Formula & Case & Theory & Remark & Result \\
\hline
gas-phase reaction ZnH(CF3) → Zn(CF3) + H & - & ωB97M-V//PBE0-D3(BJ) & - & BDE at 298 K 332.9 kJ mol⁻¹; reaction Gibbs free energy at 298 K and 1 bar 298 kJ mol⁻¹; reaction Gibbs free energy at 500 K and 1 bar 274 kJ mol⁻¹; reaction Gibbs free energy at 700 K and 1 bar 249 kJ mol⁻¹ \\
the gas-phase reaction PH2(iBu) → PH2 + iBu & - & ωB97M(2)//PBE0-D3(BJ) & - & BDE at 298 K 299.1 kJ mol⁻¹ \\
the gas-phase reaction RuH2(CO)4 → RuH2(CO)3 + CO & - & PBE0-D3(BJ) & this method missed its lab check & BDE at 298 K 163.0 kJ mol⁻¹; ΔS(298 K, 1 bar) for the reaction 161 J/(mol K) \\
gas-phase reaction CuCp(thf) → CuCp + THF & thf: tetrahydrofuran & ωB97M-V//PBE0-D3(BJ) & this method missed its lab check & BDE at 298 K 100.2 kJ mol⁻¹; reaction Gibbs free energy at 298 K and 1 bar 56 kJ mol⁻¹; reaction Gibbs free energy at 500 K and 1 bar 22 kJ mol⁻¹; reaction Gibbs free energy at 700 K and 1 bar -11 kJ mol⁻¹ \\
gas-phase reaction GeH2Cl2 → GeH2Cl + Cl & - & ωB97M(2)//PBE0-D3(BJ) & - & BDE at 298 K 400.9 kJ mol⁻¹ \\
the gas-phase reaction NiCl2(NCMe) → NiCl2 + MeCN & NCMe: acetonitrile & PBE0-D3(BJ) & this method missed its lab check & BDE at 298 K 89.1 kJ mol⁻¹; ΔS(298 K, 1 bar) for the reaction 100 J/(mol K) \\
gas-phase reaction LuH3 → LuH2 + H & - & r²SCAN-D4//PBE0-D3(BJ) & not checked against measurements & BDE at 298 K 291.4 kJ mol⁻¹ \\
gas-phase reaction SiCl3(Me-amd) → SiCl3 + Me-amd & Me-amd: N,N'-dimethylacetamidinato & ωB97M(2)//PBE0-D3(BJ) & not checked against measurements & BDE at 298 K 432.7 kJ mol⁻¹ \\
gas-phase reaction InH2(iBu) → InH2 + iBu & - & r²SCAN-D4//PBE0-D3(BJ) & not checked against measurements & BDE at 298 K 227.6 kJ mol⁻¹ \\
the gas-phase reaction AlI2 → AlI + I & - & r²SCAN-D4//PBE0-D3(BJ) & not checked against measurements & BDE at 298 K 190.1 kJ mol⁻¹ \\
the gas-phase reaction Ag(hfac)(N2) → Ag(hfac) + N2 & hfac: hexafluoroacetylacetonato & r²SCAN-D4//PBE0-D3(BJ) & not checked against measurements & BDE at 298 K 56.2 kJ mol⁻¹ \\
the gas-phase reaction Ti(OMe)3(OiPr) → Ti(OMe)2(OiPr) + OMe & - & ωB97M-V//PBE0-D3(BJ) & not checked against measurements; unsure, as CCSD(T) disagrees & BDE at 298 K 372.6 kJ mol⁻¹; reaction Gibbs free energy at 298 K and 1 bar 316 kJ mol⁻¹; reaction Gibbs free energy at 500 K and 1 bar 275 kJ mol⁻¹; reaction Gibbs free energy at 700 K and 1 bar 234 kJ mol⁻¹ \\